Calculated properties

Nb3Au2 (space group I4/mmm), Mo substituting for Au, 1 in 10
functional: SCAN
remark: doubtful: it includes the strain energy of another functional's geometry
energy of substitution: 1.63 eV